Simulation summary

r2SCAN+rVV10 gives La2PdAgSb4 (P-4m2) a theoretical band gap with spin-orbit coupling of 0.00 eV.